We ran HSE06 hybrid DFT on the vacancy–Sn complex (V_{O}–Sn_{Ga}) in beta-gallia [C2/m] (remark: at or just beyond a band edge in HSE06) and found that its transition level above valence band (+1/-1) is 4.29 eV and its transition level below conduction band (+1/-1) is -0.09 eV.
When an Au atom occupying a Ge lattice site (Au_{Ge}) in zinc-blende Ge0.5Si0.5 is calculated with HSE06 hybrid DFT, the transition level above valence band (+1/0) is 0.22 eV, the transition level below conduction band (+1/0) is 0.88 eV, the transition level above valence band (0/-1) is 0.46 eV, the transition level below conduction band (0/-1) is 0.64 eV, the transition level above valence band (-1/-2) is 1.00 eV and the transition level below conduction band (-1/-2) is 0.10 eV.
When a La antisite on the Cu site (La_{Cu}) in monoclinic LaCuSe2 [P2_1/c] is calculated with HSE06 hybrid DFT, the transition level above valence band (+2/+1) is 1.36 eV and the transition level below conduction band (+2/+1) is 0.36 eV.
When H in an interstitial position (H_{i}) in half-Heusler TbPtSb is calculated with HSE06 hybrid DFT (remark: 4f levels left out), the transition level above valence band (+1/-1) is 0.21 eV and the transition level below conduction band (+1/-1) is 0.61 eV.
We ran HSE06 hybrid DFT on a Cr atom occupying an Al site (Cr_{Al}) in melt-quenched amorphous Al2O3 (mean of the individual site values) (remark: this method failed its lab check; a learned potential made the glass) and found that its transition level above valence band (+2/+1) is 0.32 eV, its transition level below conduction band (+2/+1) is 5.15 eV, its transition level above valence band (+1/0) is 1.35 eV, its transition level below conduction band (+1/0) is 4.11 eV, its transition level above valence band (0/-1) is 4.09 eV and its transition level below conduction band (0/-1) is 1.37 eV.
When an As antisite on the S site (As_{S}) in tetragonal AgIn2AsS2 [I-4m2] is calculated with DD-RSH-CAM, the transition level above valence band (0/-1) is 0.92 eV and the transition level below conduction band (0/-1) is 0.08 eV.
We ran DD-RSH-CAM on a Se vacancy (V_{Se}) in monoclinic antimony(III) selenide [C2/m] (crystallographic site 4i, (x, y, z) = (0.12, 0, 0.96)) (remark: further charges may be stable) and found that its transition level above valence band (+2/0) is 0.54 eV and its transition level below conduction band (+2/0) is 0.19 eV.
When a Sn antisite on the Cu site (Sn_{Cu}) in tetragonal Cu2HgSnS4 [I-42m] is calculated with HSE06 hybrid DFT (remark: further charges may be stable), the transition level above valence band (+3/+1) is 0.25 eV, the transition level below conduction band (+3/+1) is 0.44 eV, the transition level above valence band (+1/0) is 0.69 eV and the transition level below conduction band (+1/0) is 0.00 eV.
We ran HSE06 hybrid DFT on a Nb vacancy (V_{Nb}) in monoclinic double perovskite Sr2InNbO6 and found that its transition level above valence band (+3/+2) is 1.00 eV and its transition level below conduction band (+3/+2) is 4.28 eV.
We ran r²SCAN with HSE06 band edges on a Ta antisite on the Al site (Ta_{Al}) in alumotantite (aluminium tantalate) (remark: further charges may be stable) and found that its transition level above valence band (0/-2) is 4.61 eV and its transition level below conduction band (0/-2) is 0.35 eV.
We ran HSE06 hybrid DFT on a F atom occupying a Te lattice site (F_{Te}) in 2H-tungsten telluride and found that its transition level above valence band (+1/0) is 0.50 eV, its transition level below conduction band (+1/0) is 0.74 eV, its transition level above valence band (0/-1) is 1.21 eV and its transition level below conduction band (0/-1) is 0.03 eV.
When a Hf atom occupying a Nb lattice site (Hf_{Nb}) in orthorhombic potassium triniobate [Cmcm] (4c (0, 0.76, 0.25)) is calculated with r²SCAN with HSE06 band edges, the transition level above valence band (0/-1) is 1.25 eV and the transition level below conduction band (0/-1) is 2.87 eV.